| Crystal | Symmetry | Case | Method | Remark | Result |
|---|---|---|---|---|---|
| Fe₂Mn₃Ni | P3m1 | - | PBEsol+DMFT | - | highest long-lived on-site d-electron moment in the paramagnetic (PM) phase 3.466 μB; largest unscreened (instantaneous) d-shell local moment 3.641 μB |
| Co₂Ni₈Rh | C2/m | -1.6% biaxial strain parallel to (010) | PBEsol+DMFT | - | highest long-lived on-site d-electron moment in the paramagnetic (PM) phase 1.170 μB; largest unscreened (instantaneous) d-shell local moment 1.720 μB; quasiparticle mass enhancement 2.347 |
| Cr₂W₅ | C2/m | - | PBEsol+DMFT | - | highest long-lived on-site d-electron moment in the paramagnetic (PM) phase 0.122 μB; largest unscreened (instantaneous) d-shell local moment 1.853 μB; quasiparticle mass enhancement 1.096 |
| titanium monotelluride | I4₁md | - | PBEsol+DMFT | - | highest long-lived on-site d-electron moment in the paramagnetic (PM) phase 0.152 μB; largest unscreened (instantaneous) d-shell local moment 1.710 μB; quasiparticle mass enhancement 1.251 |
| WNi2 | I4/mmm | - | PBEsol+DMFT | - | highest long-lived on-site d-electron moment in the paramagnetic (PM) phase 0.051 μB; largest unscreened (instantaneous) d-shell local moment 1.051 μB; quasiparticle mass enhancement 1.190 |
| Ni₃Te₄ | R3̄m | - | PBEsol+DMFT | - | highest long-lived on-site d-electron moment in the paramagnetic (PM) phase 0.145 μB; largest unscreened (instantaneous) d-shell local moment 1.010 μB; quasiparticle mass enhancement 1.297 |
| AgCl₆RbRu | P312 | in the KAgRuCl₆ lattice | PBEsol+DMFT | - | highest long-lived on-site d-electron moment in the paramagnetic (PM) phase 1.744 μB; largest unscreened (instantaneous) d-shell local moment 2.122 μB |
| VPt2Al4 | R-3m | +2% uniaxial strain along [1-100] | PBEsol+DMFT | not the ground state | highest long-lived on-site d-electron moment in the paramagnetic (PM) phase 2.494 μB; largest unscreened (instantaneous) d-shell local moment 2.909 μB |
| Fe₂InTi₂ | P4/mbm | - | PBEsol+DMFT | - | highest long-lived on-site d-electron moment in the paramagnetic (PM) phase 0.797 μB; largest unscreened (instantaneous) d-shell local moment 1.886 μB; quasiparticle mass enhancement 1.809 |
| AlNb₃TiW₃ | R3 | -0.75% [112̄0] uniaxial strain | PBEsol+DMFT | - | highest long-lived on-site d-electron moment in the paramagnetic (PM) phase 0.085 μB; largest unscreened (instantaneous) d-shell local moment 1.728 μB; quasiparticle mass enhancement 1.061 |
| ordered W₀.₇₅Mo₀.₂₅S₂ | P6̄m2 | - | PBEsol+DMFT | - | highest long-lived on-site d-electron moment in the paramagnetic (PM) phase 0.056 μB; largest unscreened (instantaneous) d-shell local moment 1.726 μB |
| CdCu₂S₄ | I4₁/a | - | PBEsol+DMFT | - | highest long-lived on-site d-electron moment in the paramagnetic (PM) phase 0.008 μB; largest unscreened (instantaneous) d-shell local moment 0.419 μB; quasiparticle mass enhancement 1.001 |
| β-molybdenum digermanide | I4/mmm | -1.5% [100] uniaxial strain | PBEsol+DMFT | - | highest long-lived on-site d-electron moment in the paramagnetic (PM) phase 0.000 μB; largest unscreened (instantaneous) d-shell local moment 1.711 μB; quasiparticle mass enhancement 1.070 |
| Co4Ru5 | I4/mmm | - | PBEsol+DMFT | - | highest long-lived on-site d-electron moment in the paramagnetic (PM) phase 0.333 μB; largest unscreened (instantaneous) d-shell local moment 1.570 μB; quasiparticle mass enhancement 1.479 |
| Mn2Co3Al | Cmmm | +0.5% uniaxial strain along [001] | PBEsol+DMFT | - | highest long-lived on-site d-electron moment in the paramagnetic (PM) phase 3.150 μB; largest unscreened (instantaneous) d-shell local moment 3.396 μB |
| CrF₆Hf | I4/mmm | P = 9 GPa | PBEsol+DMFT | - | highest long-lived on-site d-electron moment in the paramagnetic (PM) phase 3.911 μB; largest unscreened (instantaneous) d-shell local moment 3.933 μB |
| IrNi₅Pd | Imm2 | - | PBEsol+DMFT | - | highest long-lived on-site d-electron moment in the paramagnetic (PM) phase 0.364 μB; largest unscreened (instantaneous) d-shell local moment 1.065 μB; quasiparticle mass enhancement 2.089 |
| TaCo | Cmcm | - | PBEsol+DMFT | - | highest long-lived on-site d-electron moment in the paramagnetic (PM) phase 0.067 μB; largest unscreened (instantaneous) d-shell local moment 1.435 μB; quasiparticle mass enhancement 1.178 |
| LuMn₆Se₈ | Fm3̄m | +1% [111] uniaxial strain | PBEsol+DMFT | not the ground state | highest long-lived on-site d-electron moment in the paramagnetic (PM) phase 4.264 μB; largest unscreened (instantaneous) d-shell local moment 4.330 μB |
| Co₄GaMn₃ | P4/mmm | - | PBEsol+DMFT | - | highest long-lived on-site d-electron moment in the paramagnetic (PM) phase 3.295 μB; largest unscreened (instantaneous) d-shell local moment 3.505 μB |
| BaLaMn₂S₅ | P4/mmm | - | PBEsol+DMFT | - | highest long-lived on-site d-electron moment in the paramagnetic (PM) phase 3.859 μB; largest unscreened (instantaneous) d-shell local moment 3.986 μB |
| Cr2NiGe | P4/mmm | - | PBEsol+DMFT | - | highest long-lived on-site d-electron moment in the paramagnetic (PM) phase 0.373 μB; largest unscreened (instantaneous) d-shell local moment 1.988 μB; quasiparticle mass enhancement 1.389 |
| TiCoPtZn | F-43m | on the lattice of TiCoNiZn | PBEsol+DMFT | - | highest long-lived on-site d-electron moment in the paramagnetic (PM) phase 0.508 μB; largest unscreened (instantaneous) d-shell local moment 1.592 μB; quasiparticle mass enhancement 1.736 |
| Ru₄Ta₃Zn | R3̄m | - | PBEsol+DMFT | - | highest long-lived on-site d-electron moment in the paramagnetic (PM) phase 0.082 μB; largest unscreened (instantaneous) d-shell local moment 1.477 μB; quasiparticle mass enhancement 1.095 |
| SrMoO3 | Imma | -0.75% uniaxial strain along [001] | PBEsol+DMFT | - | highest long-lived on-site d-electron moment in the paramagnetic (PM) phase 0.439 μB; largest unscreened (instantaneous) d-shell local moment 1.749 μB; quasiparticle mass enhancement 1.463 |
| Fe3PbTe2 | P63/mmc | on the lattice of Fe3GeTe2 | PBEsol+DMFT | - | highest long-lived on-site d-electron moment in the paramagnetic (PM) phase 1.967 μB; largest unscreened (instantaneous) d-shell local moment 2.404 μB; quasiparticle mass enhancement 3.611 |
| CSnV₂ | Ama2 | - | PBEsol+DMFT | - | highest long-lived on-site d-electron moment in the paramagnetic (PM) phase 0.394 μB; largest unscreened (instantaneous) d-shell local moment 1.876 μB; quasiparticle mass enhancement 1.375 |
| Co₂MnPb | Fm3̄m | - | PBEsol+DMFT | - | highest long-lived on-site d-electron moment in the paramagnetic (PM) phase 3.598 μB; largest unscreened (instantaneous) d-shell local moment 3.738 μB |
| MnAgIn2Te4 | I-42m | +1.5% biaxial strain in the (001) plane | PBEsol+DMFT | - | highest long-lived on-site d-electron moment in the paramagnetic (PM) phase 3.968 μB; largest unscreened (instantaneous) d-shell local moment 4.032 μB |
| CoW₈ | I4/mmm | in the V₈Co lattice | PBEsol+DMFT | - | highest long-lived on-site d-electron moment in the paramagnetic (PM) phase 0.501 μB; largest unscreened (instantaneous) d-shell local moment 1.495 μB; quasiparticle mass enhancement 1.270 |
| Fe₅Sc | P6/mmm | shear strain of +1.5% between the [11̄00] and [112̄0] directions | PBEsol+DMFT | - | highest long-lived on-site d-electron moment in the paramagnetic (PM) phase 1.586 μB; largest unscreened (instantaneous) d-shell local moment 2.262 μB; quasiparticle mass enhancement 3.598 |
| AlFe₇N₂ | P4/mmm | in the Fe₇InN₂ lattice | PBEsol+DMFT | - | highest long-lived on-site d-electron moment in the paramagnetic (PM) phase 2.778 μB; largest unscreened (instantaneous) d-shell local moment 2.926 μB |